{"formula": "SiC", "sg": "F-43m", "case": "V on Si's site at the C core of the 90° Shockley partial, Burgers vector 1/6⟨112⟩, line along ⟨110⟩, glide plane (111), core structure: glide set, with the double-period reconstruction, one defect per 12.3 Å of line", "xc": "HSE06 on r²SCAN geometries", "remark": "the same calculation in r2SCAN missed its lab check in Si", "segregation energy from the bulk (charge state +1) to the dislocation core (charge state 0), Fermi level at mid-gap, sign chosen so that positive means attraction [eV]": 0.84, "defect–dislocation binding energy for q = +1, positive for attraction [eV]": 0.51, "defect–dislocation binding energy for q = 0, positive for attraction [eV]": 0.89}
{"formula": "GaAs", "sg": "F-43m", "case": "Cr_Ga at the As core of the perfect 60° dislocation, Burgers vector 1/2⟨110⟩, line along ⟨110⟩, glide plane (111), core structure: glide set, with a 5/7 ring and a single period, one defect per 16.0 Å of line", "xc": "dielectric-dependent r²SCAN hybrid on r²SCAN geometries", "remark": "the same calculation in r2SCAN missed its lab check in Si", "segregation energy from the bulk (charge state -1) to the dislocation core (charge state 0), Fermi level at mid-gap, sign chosen so that positive means attraction [eV]": 0.98}
{"formula": "Si", "sg": "Fd-3m", "case": "interstitial Mg in the core of the full 60° dislocation, Burgers vector 1/2⟨110⟩, line along ⟨110⟩, glide plane (111), core structure: glide set, with a 5/7 ring and its core atoms paired along the line, one defect per 15.4 Å of line", "xc": "r2SCAN", "remark": "this method missed its lab check; the clean dislocation would itself be charged", "segregation energy from the bulk (charge state +2) to the dislocation core (charge state 0), Fermi level at mid-gap, sign chosen so that positive means attraction [eV]": 1.41}